First-principles data

| crystal | case | theory | remark | d_SAM (top uncoated-surface atom to top adsorbate atom, excl. H) [Å] |
|---|---|---|---|---|
| rutile SnO2, clean (110) surface | ordered monolayer of the thiol C6H5F9S (R-SH → RS* + H*, R = 1H,1H,2H,2H-perfluorohexyl, H* on a surface anion), grafting density 3.11 molecules/nm², 2 per simulation cell | rev-vdW-DF2 | this kind of calculation missed its lab check; sensitive to the slab's thickness | 7.1 |
| bare Nb(110) | ordered monolayer of the phosphonic acid C18H39O3P (R-PO(OH)2 → RPO3H* + ½ H2, R = octadecyl), 4.34 molecules per nm², 1 per cell | rev-vdW-DF2 | this kind of calculation missed its lab check | 20.7 |